{"formula": "bixbyite indium oxide", "sg": "Ia-3, no. 206", "case": "zinc-for-indium substitution next to a fluorine interstitial defect, charge -1, spin 1/2, on the In site with 6 O at a mean 2.18 Å, about C1 symmetry, nucleus: F with 2 In at 2.13 to 2.15 Å and 1 O at 2.34 Å, part of the defect, 2.34 Å from the atom with the most spin", "xc": "HSE06 hybrid DFT", "remark": "in a test radical the isotropic part was over 25% off the all-electron value", "smallest-magnitude principal value of the ¹⁹F hyperfine tensor [MHz]": 10.9, "intermediate-magnitude principal value of the ¹⁹F hyperfine tensor [MHz]": 11.5, "¹⁹F principal hyperfine coupling constant (largest in magnitude) [MHz]": 320, "core-polarisation correction to a_iso(¹⁹F) [MHz]": -69.6}
{"formula": "C-type yttrium oxide", "case": "fluorine-for-oxygen substitution next to a vacancy on the oxygen sublattice, charge 0, spin 1/2, about C1 symmetry, nucleus: F with 4 Y at 2.33 to 2.58 Å, part of the defect, 2.58 Å from the atom with the most spin", "xc": "HSE06 hybrid DFT", "remark": "in a test radical the isotropic part was over 25% off the all-electron value", "smallest-magnitude principal value of the ¹⁹F hyperfine tensor [MHz]": 58.4, "intermediate-magnitude principal value of the ¹⁹F hyperfine tensor [MHz]": 66.0, "¹⁹F principal hyperfine coupling constant (largest in magnitude) [MHz]": 92.4, "core-polarisation correction to a_iso(¹⁹F) [MHz]": -6.76}
{"formula": "ZrSiO4", "sg": "I41/amd", "case": "F on O's site next to a vacancy of Zr, charge 0, spin 1/2, about C1 symmetry, nucleus: F with 1 Si at 1.62 Å and 1 Zr at 2.48 Å, part of the defect, 3.17 Å from the atom with the most spin", "xc": "HSE06 hybrid DFT", "remark": "this charge is never the stable one; in a test radical the isotropic part was over 25% off the all-electron value", "smallest-magnitude principal value of the ¹⁹F hyperfine tensor [MHz]": -3.15, "intermediate-magnitude principal value of the ¹⁹F hyperfine tensor [MHz]": -3.20, "¹⁹F principal hyperfine coupling constant (largest in magnitude) [MHz]": 5.14, "core-polarisation correction to a_iso(¹⁹F) [MHz]": -0.45}